formula, space group, system, functional, remark, result
stibnite Sb2S3, -, "bismuth-for-sulfur substitution, at the 4c position, 3 × Sb at ⟨d⟩ = 2.75 Å", r²SCAN+rVV10 with HSE06 band edges, a lower state may be missing; such peaks were too low in GaN; this method missed its lab check on levels, vertical emission energy for radiative hole capture by the -1 state 0.62 eV
Si2CN4, Aea2, Ag on C's site, r²SCAN with HSE06 band edges, such peaks were too low in GaN, emission peak energy for radiative electron capture in charge state 0 2.19 eV
rhombohedral LaAlO3, -, ruthenium in an interstitial position, r²SCAN with HSE06 band edges, a lower state may be missing; such peaks were too low in GaN, vertical emission energy for radiative hole capture by the 0 state 2.01 eV
YAG (Y3Al5O12), Ia-3d, palladium in an interstitial position, r²SCAN with HSE06 band edges, a lower state may be missing; such peaks were too low in GaN, vertical emission energy for radiative hole capture by the 0 state 2.12 eV
Ga3AlP4, P-43m, "Ir on Ga's site, an ordered alloy", r²SCAN with HSE06 band edges, a lower state may be missing; such peaks were too low in GaN, emission peak energy for radiative electron capture in charge state +1 1.27 eV
monoclinic ordered Sc0.125Al0.875N, Cm, "manganese in an interstitial position, chemically ordered alloy", r²SCAN with HSE06 band edges, a lower state may be missing; such peaks were too low in GaN, vertical emission energy for radiative hole capture by the +1 state 2.51 eV
B-Nb2O5, C2/c, nickel in an interstitial position, r²SCAN with HSE06 band edges, a lower state may be missing; a charge may not be stable; such peaks were too low in GaN, emission peak energy for radiative electron capture in charge state +3 1.60 eV
BN, F-43m, Ce on B's site, r²SCAN with HSE06 band edges, not converged with the cell's size; such peaks were too low in GaN; not checked against measurements, vertical emission energy for radiative hole capture by the 0 state 3.52 eV
quartz-type GeO2, -, gold in an interstitial position, r²SCAN with HSE06 band edges, a lower state may be missing; such peaks were too low in GaN, vertical emission energy for radiative hole capture by the -1 state 2.82 eV
ordered Hf0.5Zr0.5O2, P21, "scandium-for-hafnium substitution, chemically ordered alloy", r²SCAN with HSE06 band edges + a polaron self-interaction correction, a charge may not be stable; such peaks were too low in GaN; this method missed its lab check on levels, emission peak energy for radiative electron capture in charge state 0 3.68 eV
monoclinic Al7BN8, Cm, "beryllium-for-aluminum substitution, ordered-alloy cell, site 4b, N coordination number 4, mean interatomic distance to these N atoms 1.90 Å", r²SCAN with HSE06 band edges, such peaks were too low in GaN; this method missed its lab check on levels, emission peak energy for radiative electron capture in charge state 0 2.31 eV